DFT (r2SCAN) run on silicon(110) surface (space group C2/m), hydrogen-terminated film, 10.2 Å thick finished: electron affinity = 3.38 eV